Q: What does DFT-LDA give for L12 Sc<sub>3</sub>In(1 1 1) (10.3 Å thick film)?
A: The work function is 4.0 eV.

Q: What does DFT-LDA give for niobium monophosphide (space group I4<sub>1</sub>md, tetragonal) (remark: doubtful: it includes the strain energy of another functional's geometry)?
A: The formation energy is -1.1 eV atom⁻¹.